DFT results

* α-quartz SiO2(0001) with 9.7 geminal silanols per nm², etch step (*O)2SiF(OH) + HF(g) + H2O(g) → (*O)SiF2(OH) + *OH + H2O(g) (HF breaking the Si-O back bond, with H2O as the proton's relay), 1.44 nm² cell: rev-vdW-DF2//r2SCAN+rVV10 (remark: not checked against measurements) coadsorption energy of the two molecules before reaction (negative = bound) -0.95 eV, reaction energy from the separated reactants to the separated products 0.42 eV, reaction energy from the separated reactants to the separated products, at the best site found -0.26 eV, reaction energy with products still adsorbed, relative to the separated reactants -0.15 eV